At the PBEsol on HSE06 geometries level, Cr on Hf's site in HfZrO4 (space group Pc) (polar orthorhombic phase, Hf and Zr in alternate (001) planes, charge -1, spin 3/2, about C1 symmetry, nucleus: O with 1 Cr at 2.10 Å, 2 Zr at 2.13 to 2.30 Å and 1 Hf at 2.24 Å, 2.1 Å from the atom with the most spin) shows a ¹⁷O Fermi contact term of 2.33 MHz, an electron–nuclear dipolar coupling constant T for ¹⁷O (A∥ = A<sub>iso</sub> + 2T) of 1.08 MHz and a Voronoi spin population of the atom of 0.011 electrons. At the PBEsol on HSE06 geometries level, a F<sub>O</sub>-H<sub>i</sub> pair in θ-alumina (charge -1, spin 1/2, on the O site with 3 Al at a mean 1.83 Å, about C1 symmetry, nucleus: O with 3 Al at 1.76 to 1.79 Å, 1.76 Å from the atom with the most spin) (remark: this charge is never the stable one) shows a ¹⁷O Fermi contact term of -130 MHz, an electron–nuclear dipolar coupling constant T for ¹⁷O (A∥ = A<sub>iso</sub> + 2T) of -8.89 MHz, a ¹⁷O quadrupole coupling constant of 2.89 MHz and a Voronoi spin population of the atom of 0.069 electrons. According to HSE06, Mg on Zr's site next to Y on Zr's site in monoclinic ZrO2 (space group P21/c) (charge 0, spin 1/2, about C1 symmetry, nucleus: O with 3 Zr at 2.06 to 2.16 Å, 3.33 Å from the atom with the most spin) has a ¹⁷O Fermi contact term of -12.9 MHz, an electron–nuclear dipolar coupling constant T for ¹⁷O (A∥ = A<sub>iso</sub> + 2T) of -10.9 MHz, a ¹⁷O quadrupole coupling constant of 0.65 MHz, an EFG asymmetry (V<sub>xx</sub> − V<sub>yy</sub>)/V<sub>zz</sub> of 0.75, a Voronoi spin population of the atom of 0.062 electrons and an integrated s spin density inside the atomic PAW sphere of 0.002 electrons. According to PBEsol on HSE06 geometries, a Li<sub>Mg</sub>-Na<sub>Mg</sub> pair in MgO (magnesium oxide) (charge 0, spin 1, about C2v symmetry, nucleus: O with 6 Mg at 2.10 to 2.17 Å, 2.73 Å from the atom with the most spin, mean of 2 alike) (remark: HSE06, which gave the structure, may spread the hole too far) has a ¹⁷O Fermi contact term of -3.15 MHz, an electron–nuclear dipolar coupling constant T for ¹⁷O (A∥ = A<sub>iso</sub> + 2T) of -7.99 MHz, a ¹⁷O quadrupole coupling constant of -1.58 MHz and a Voronoi spin population of the atom of 0.105 electrons. At the HSE06 level, Nb on Hf's site next to interstitial O in monoclinic HfO2 (space group P21/c) (charge 0, spin 1/2, about C1 symmetry, nucleus: O with 3 Hf at 2.05 to 2.10 Å, 4.4 Å from the atom with the most spin) (remark: this charge is never the stable one) shows a ¹⁷O Fermi contact term of -5.10 MHz, an electron–nuclear dipolar coupling constant T for ¹⁷O (A∥ = A<sub>iso</sub> + 2T) of -2.94 MHz, a Voronoi spin population of the atom of 0.016 electrons, an integrated s spin density inside the atomic PAW sphere of 0.001 electrons and a l = 1 component of the spin population in the atom's PAW sphere of 0.014 electrons. At the PBEsol on HSE06 geometries level, a S<sub>O</sub>-Na<sub>i</sub> pair in low quartz (silica) (charge 0, spin 1/2, about C1 symmetry, nucleus: O with 2 Si at 1.59 to 1.73 Å and 1 Na at 2.48 Å, 1.73 Å from the atom with the most spin) shows a ¹⁷O Fermi contact term of -109 MHz, an electron–nuclear dipolar coupling constant T for ¹⁷O (A∥ = A<sub>iso</sub> + 2T) of -17.0 MHz, a ¹⁷O quadrupole coupling constant of -4.36 MHz and a Voronoi spin population of the atom of 0.122 electrons. According to PBEsol on HSE06 geometries, the Cr<sub>Ti</sub> defect in anatase titanium dioxide (charge 0, spin 1, about C2v symmetry, nucleus: O with 1 Cr at 1.89 Å and 2 Ti at 1.95 to 1.99 Å, 1.89 Å from the atom with the most spin, mean of 2 alike) has a ¹⁷O Fermi contact term of 3.46 MHz, an electron–nuclear dipolar coupling constant T for ¹⁷O (A∥ = A<sub>iso</sub> + 2T) of -2.73 MHz, a ¹⁷O quadrupole coupling constant of -2.91 MHz and a Voronoi spin population of the atom of 0.003 electrons. According to HSE06, Tc on Ge's site in rutile GeO2 (space group P42/mnm) (charge +1, spin 1, about C2h symmetry, nucleus: O with 2 Ge at 1.88 to 1.92 Å and 1 Tc at 1.94 Å, 1.94 Å from the atom with the most spin, mean of 2 alike) (remark: the ground state is unsure) has a ¹⁷O Fermi contact term of -2.10 MHz, an electron–nuclear dipolar coupling constant T for ¹⁷O (A∥ = A<sub>iso</sub> + 2T) of -5.61 MHz, a ¹⁷O quadrupole coupling constant of 6.23 MHz, an EFG asymmetry (V<sub>xx</sub> − V<sub>yy</sub>)/V<sub>zz</sub> of 0.32, a Voronoi spin population of the atom of 0.098 electrons and an integrated s spin density inside the atomic PAW sphere of 0.001 electrons. At the DD-PBE0 on HSE06 geometries level, Cu on Y's site in cubic Y2O3 (space group Ia-3) (charge -1, spin 1/2, on the Y site with 6 O at a mean 2.28 Å, about C1 symmetry, nucleus: O with 1 Cu at 2.07 Å and 3 Y at 2.28 to 2.37 Å, 2.07 Å from the atom with the most spin, mean of 2 alike) shows a ¹⁷O Fermi contact term of -32.8 MHz, an electron–nuclear dipolar coupling constant T for ¹⁷O (A∥ = A<sub>iso</sub> + 2T) of -11.0 MHz, a ¹⁷O quadrupole coupling constant of -3.21 MHz and a Voronoi spin population of the atom of 0.061 electrons. At the r²SCAN on HSE06 geometries level, the Ag<sub>Ga</sub> defect in beta-gallium oxide (charge +1, spin 1/2, on the Ga site with 6 O at a mean 2.00 Å, about C1 symmetry, nucleus: O with 2 Ga at 1.85 to 1.95 Å and 1 Ag at 2.15 Å, with the most spin) (remark: in a test radical the isotropic part was over 25% off the all-electron value) shows a ¹⁷O Fermi contact term of -77.3 MHz and an electron–nuclear dipolar coupling constant T for ¹⁷O (A∥ = A<sub>iso</sub> + 2T) of -50.9 MHz. According to HSE06, the Co<sub>Sn</sub> defect in rutile tin dioxide (charge -1, spin 2, about D2h symmetry, nucleus: O with 1 Co at 2.01 Å and 2 Sn at 2.05 Å, 2.01 Å from the atom with the most spin, mean of 2 alike) has a ¹⁷O Fermi contact term of -18.4 MHz, an electron–nuclear dipolar coupling constant T for ¹⁷O (A∥ = A<sub>iso</sub> + 2T) of -3.34 MHz, a ¹⁷O quadrupole coupling constant of 6.36 MHz, an EFG asymmetry (V<sub>xx</sub> − V<sub>yy</sub>)/V<sub>zz</sub> of 0.07, a Voronoi spin population of the atom of 0.122 electrons and an integrated s spin density inside the atomic PAW sphere of 0.009 electrons.